Calculated properties

ωB97M-V on a saddle from the learned potential OrbMol-v2 gives Mo(CH<sub>2</sub>CHCHCH<sub>2</sub>)<sub>2</sub> + HCl → MoH(CH<sub>2</sub>CHCHCH<sub>2</sub>)<sub>2</sub>Cl (gas phase, oxidative addition) (remark: not checked against measurements; DFT didn't confirm this saddle) a transition-state electronic energy relative to the separated reactants (triplet path) of 5.2 kJ/mol.

r2SCAN+rVV10 predicts that MoCl<sub>5</sub> on hydroxylated β-Ga<sub>2</sub>O<sub>3</sub>(010) with 5.8 μ1-OH and 5.8 bridging OH per nm² (molecular adsorption, coverage 0.73 nm⁻²) (remark: at best metastable, as a reacted form is lower in r2SCAN+rVV10; a bond of the surface opens) has a shortest bond from adsorbate Mo to surface O of 1.79 Å, a shortest hydrogen bond (O-H···Cl, from the surface's H to the acceptor) of 2.10 Å and a largest change in Mo-Cl bond length on adsorption of 0.221 Å.

DFT-HSE06 predicts that F on O's site next to N on O's site in Si2N2O (Cmc21) (charge +1, spin 1/2, about Cs symmetry, nucleus: Si with 3 N at 1.68 Å and 1 F at 1.78 Å, 3.17 Å from the atom with the most spin, mean of 2 alike) has a net spin on the atom (in its Voronoi cell) of 0.000 electrons.

HSE06 at r2SCAN's lattice predicts that Y-site Al adjacent to an O interstitial in cubic yttria (Ia-3) (charge -2, C1 symmetry, local vibrational mode: the 2nd highest of 5, mainly a stretch of O-Al) (remark: its lab check passed, but had no case like this) has a harmonic wavenumber of 712 cm-1.

r2SCAN+rVV10 gives polar Pca2₁ Hf<sub>0.5</sub>Zr<sub>0.5</sub>O<sub>2</sub> with cation-site fractions of 9.38% Y and 9.38% V (stress-free cell, one SQS of composition Hf<sub>13</sub>Zr<sub>13</sub>Y<sub>3</sub>V<sub>3</sub>O<sub>64</sub>, uniform +P to -P reversal, polar ↔ spacer layers) (remark: the polar phase is strongly distorted) a volume per cation site (at the transition state) of 34.08 Å³ and a computed band gap (at the transition state) of 2.4 eV.

PBEsol ΔSCF on r2SCAN+rVV10 geometries gives a surface F atom (bonded to Al; level with the adsorbate-free surface's top heavy atom; F-Al 1.66 Å; one of 2 alike) beside reacted SiMe3Cl (split into C3H9Si (on F) and Cl (on Al)) on F/AlN(0001) at θ = 0.75 F per surface Al (θ = 1.00 nm⁻²) (remark: its lab check passed, but had no case like this; the slab has an unscreened polarization field; the slab's own field lowers the top's lines by roughly 0.55 eV against the substrate's; other products may be lower) a core-level F 1s binding energy (from the vacuum level of the adsorbate-free surface, calibrated to one measured line) of 690.30 eV.

DFT-r2SCAN predicts that In-site Cd adjacent to In-site Si in indium phosphide (charge 0, Cs symmetry, local vibrational mode: the 5th highest of 8 found about its light atoms, mostly of atoms other than the defect's Si, in a phonon gap) (remark: its lab check passed, but had no case like this; further local modes may be missing) has a harmonic wavenumber of 270 cm-1.

LDA on r2SCAN+rVV10 geometries gives a freestanding (001)-oriented monoclinic HfO<sub>2</sub> (P21/c) thin film with a thickness of 6 cation layers (2×1 cell with bare faces: 1 Ba substituted for Hf, 1 V_O, 53 Å² cell, dopant layer = 2nd cation layer from the surface) (remark: not checked against measurements) a solution energy (taking up rock-salt BaO and giving off monoclinic HfO2) of 0.618 eV per Ba and a change on doping in the vacuum-level step (face near the dopants minus far face) of 0.00 eV.